DFT results

With r²SCAN, we obtain for an Al/CdSe (000$\bar{1}$) Schottky junction an interface energy per unit area of 0.284 J m⁻².

Calculations on Mo on CdTe(110) with r²SCAN yield an interface energy per unit area of 1.49 J m⁻².

Calculations on a Sb/ZnS (110) Schottky junction with r²SCAN yield an interface energy per unit area of 0.649 J m⁻².

With r²SCAN, we obtain for Nb on ZnTe(001) an interface energy per unit area of 0.608 J m⁻².

Calculations on a Mg/CdSe (000$\bar{1}$) Schottky junction with r²SCAN yield an interface energy per unit area of -1.14 J m⁻².

Calculations on a V$_{3}$Si/GaP (110) Schottky junction with r²SCAN yield an interface energy per unit area of 0.762 J m⁻².

With r²SCAN, we obtain for Zr on InGaP2(001) an interface energy per unit area of -2.19 J m⁻².

Calculations on an IrO$_{2}$/InAs (110) Schottky junction with r²SCAN yield an interface energy per unit area of -1.39 J m⁻².

With r²SCAN, we obtain for a ZrSi$_{2}$/GaP (100) Schottky junction an interface energy per unit area of 0.182 J m⁻².

With r²SCAN, we obtain for a SrSi/Si (110) Schottky junction an interface energy per unit area of 0.686 J m⁻².

Calculations on a HfC/Ga$_{2}$AsSb (110) Schottky junction with r²SCAN yield an interface energy per unit area of 0.446 J m⁻².

Calculations on an Er/Ga$_{2}$AsSb (001) Schottky junction with r²SCAN yield an interface energy per unit area of -3.44 J m⁻².

Calculations on a Ca/ZnS (001) Schottky junction with r²SCAN yield an interface energy per unit area of -5.17 J m⁻².

With r²SCAN, we obtain for an Au/Si (100) Schottky junction an interface energy per unit area of 0.428 J m⁻².

With r²SCAN, we obtain for an ErAs/BeTe (110) Schottky junction an interface energy per unit area of -0.206 J m⁻².

Calculations on a ZrC/CdSe (10$\bar{1}$0) Schottky junction with r²SCAN yield an interface energy per unit area of 0.777 J m⁻².

With r²SCAN, we obtain for a Ti$_{5}$Si$_{3}$/InGaAs$_{2}$ (110) Schottky junction an interface energy per unit area of 0.698 J m⁻².

Calculations on a MoSi$_{2}$/InP (110) Schottky junction with r²SCAN yield an interface energy per unit area of 1.72 J m⁻².

Calculations on a TiSi$_{2}$/AlP (001) Schottky junction with r²SCAN yield an interface energy per unit area of 1.36 J m⁻².

Calculations on HfB2 on BeTe(110) with r²SCAN yield an interface energy per unit area of 1.95 J m⁻².

Calculations on a Zr/CdSe (0001) Schottky junction with r²SCAN yield an interface energy per unit area of -0.925 J m⁻².

Calculations on RhGe on InAs(110) with r²SCAN yield an interface energy per unit area of 0.661 J m⁻².

With r²SCAN, we obtain for a Sb/BeTe (001) Schottky junction an interface energy per unit area of 0.706 J m⁻².

With r²SCAN, we obtain for a Gd$_{3}$Si$_{5}$/InAs (110) Schottky junction an interface energy per unit area of -0.238 J m⁻².